Simulation summary

SnVO₄ (I4₁md), double counting: following, bands: pbesol, kelvin: 600; PBEsol+DMFT at 600 K, paramagnetic; gap of the paramagnet by DMFT: 0.59 eV; paramagnet's largest lasting local moment along one axis by DMFT: 1.00 μB; largest instantaneous local moment along one axis by DMFT: 1.53 μB
Fe₃O₄ (Imma); PBEsol+DMFT at 600 K, paramagnetic (remark: probably too wide); gap of the paramagnet by DMFT: 3.37 eV
MgNiGe2O6 (R3), double counting: following, bands: r2scan, kelvin: 600; r2SCAN+DMFT at 600 K, paramagnetic; gap of the paramagnet by DMFT: 5.2 eV; paramagnet's largest lasting local moment along one axis by DMFT: 1.89 μB; largest instantaneous local moment along one axis by DMFT: 1.92 μB
α-Fe₂O₃ (R3̄c), double counting: following, bands: pbesol, kelvin: 600; PBEsol+DMFT at 600 K, paramagnetic; gap of the paramagnet by DMFT: 3.92 eV; paramagnet's largest lasting local moment along one axis by DMFT: 4.70 μB; largest instantaneous local moment along one axis by DMFT: 4.73 μB [measured: Fe2O3 (α, R-3c): band gap 2.2 eV (pure)]
6H-Ba₃CaRu₂O₉, double counting: following, bands: pbesol, kelvin: 600; PBEsol+DMFT at 600 K, paramagnetic; gap of the paramagnet by DMFT: 0.39 eV; paramagnet's largest lasting local moment along one axis by DMFT: 2.18 μB; largest instantaneous local moment along one axis by DMFT: 2.54 μB
In₃VO₆ (Ia3̄), double counting: following, bands: r2scan, kelvin: 600; r2SCAN+DMFT at 600 K, paramagnetic; gap of the paramagnet by DMFT: 1.23 eV; paramagnet's largest lasting local moment along one axis by DMFT: 1.96 μB; largest instantaneous local moment along one axis by DMFT: 2.13 μB